Crystal; Symmetry; Method; Remark; Mixing enthalpy with respect to Pm3̄m LaPb₃ and Pm3̄m LaBi₃ [meV per atom]
LaBiPb₂; #123; MACE-MPA-0 (machine-learned potential); doubtful: the cell and its end members may not have kept one structure; -8.103
LaBi2Pb; P4/mmm; LDA; doubtful: the cell and its end members may not have kept one structure; 1.012